Computed values

triclinic CdAlCl4 [P-1], 2D slab, 2 layers / r2SCAN+D3(BJ) / m_e* 1.01 m₀
monoclinic CaNi2In2(010) surface [C2/m], 11.9 Å film / HSE06 / calculated bandgap 0.00 eV
orthorhombic Pd6CuAl2(001) surface [Fmmm], 18.2 Å film / PBEsol / surface energy γ 1.77 J m-2
ScZr2Co [Pnma] / PBEsol / lowest zone-centre optic mode frequency (negative when imaginary) 72.12 cm-1
SrScAs [I4/mmm], (100) surface, 4.4 Å film / HSE06 / E_vac − E_F 2.91 eV
hexagonal FeCo4Pt(10-10) surface [P6/mmm], 3.5 Å film / r²SCAN / magnetic moment 1.94 μB per atom
trigonal Nb2CN(11-20) surface [P3m1], 4.6 Å film / r²SCAN / E_vac − E_F 3.84 eV
monoclinic Bi4S5Se [C2/m] / HSE06 / calculated bandgap 1.06 eV
stannite CuMn2InSe4, neutral missing Mn atom, 32-atom cell / r²SCAN / mean outward relaxation of the nearest neighbours around the defect -0.084 Å / maximum host-atom displacement 0.123 Å
monoclinic BaAs2O6 [C2/c] / HISS / calculated largest gap near E_F 6.379 eV / calculated occupied-unoccupied gap 6.379 eV
monoclinic InAl3P4 [Pm], neutral interstitial H atom, 32-atom cell, from the pure elements / r2SCAN+D3(BJ) / defect formation enthalpy ΔH_f 1.81 eV
ferrite (iron), Pd on a lattice site, 12.5% Pd / LDA / mean density of states in a window of roughly ±0.4 eV centred on E_F 0.998 states/eV per atom / spin polarisation near the Fermi level -4.34 % / net spin magnetic moment per cell 17.35 Bohr magnetons / largest local spin magnetic moment μ_spin 2.485 Bohr magnetons